First-principles data

When wz-Al<sub>0.67</sub>Sc<sub>0.33</sub>N with a cation-site Gd concentration of 12.5% (0 GPa, Al<sub>26</sub>Sc<sub>16</sub>Gd<sub>6</sub>N<sub>48</sub> quasirandom supercell, single configuration, one polar domain) is calculated with HSE06 (remark: not checked against measurements), the elastic constant C11 is 261 GPa, the elastic constant C12 is 143 GPa, the elastic constant C13 is 128 GPa, the elastic constant C33 is 190 GPa and the elastic constant C44 is 95 GPa.